Calculations on 189Os Mössbauer spectroscopy of Os2Si2Th (space group I4/mmm, no. 139) with r²SCAN yield an Os isomer shift relative to a ¹⁸⁹Ir source of 0.08 mm/s, an Os quadrupole interaction eQV_zz of 7.29 mm/s, a Vzz at the Os nucleus of 10.2 ×10²¹ V/m² and an Os-site field-gradient asymmetry parameter of 0.00.